Task: estimate the RPBE//r²SCAN+rVV10 result for the reaction GeH4(g) + Cl* → H* + GeH3Cl(g) (exchange with a surface group; the two bonds swap partners) at a surface Si atom on Si(110) surface with Cl termination (1.25 nm² supercell) (remark: not checked against measurements; includes the strain of a crowded layer).
Answer: surface reaction barrier from the adsorbed reactant, E_act 2.89 eV, transition state energy with respect to the isolated reactants 2.98 eV, barrier for the back reaction of the adsorbed products 3.46 eV and energetic span δE, max(Ej − Ei) with state j after state i, desorption included 2.98 eV